Ag1 Al2 Ga8 (No. 123) / r²SCAN / electrons per atom (filled shells, Al 3p) 1.8 / band centre from the Fermi level (filled shells, Al 3p) -4.99 eV
Co2 Mo1 Rh1 (No. 63) / r²SCAN / electrons per atom (filled shells, Mo 4d) 5.3 / band centre from the Fermi level (filled shells, Mo 4d) -3.22 eV / electrons per atom (filled shells, Co 3d) 7.7 / band centre from the Fermi level (filled shells, Co 3d) -2.36 eV / electrons per atom (filled shells, Rh 4d) 8.2 / band centre from the Fermi level (filled shells, Rh 4d) -3.36 eV
Mo1 O8 W2 Y1 (No. 13) / r2SCAN+U / electrons per atom (filled shells, Y 4d) 1.1 / band centre from the valence band top (filled shells, Y 4d) -4.97 eV / electrons per atom (filled shells, W 5d) 3.2 / band centre from the valence band top (filled shells, W 5d) -5.02 eV / electrons per atom (filled shells, Mo 4d) 4.0 / band centre from the valence band top (filled shells, Mo 4d) -3.20 eV
Ba1 F6 Zr1 (No. 14) / r²SCAN / electrons per atom (filled shells, Ba 5p) 6.0 / band centre from the valence band top (filled shells, Ba 5p) -8.23 eV / electrons per atom (filled shells, Zr 4d) 1.5 / band centre from the valence band top (filled shells, Zr 4d) -2.57 eV / electrons per atom (filled shells, F 2p) 5.6 / band centre from the valence band top (filled shells, F 2p) -1.36 eV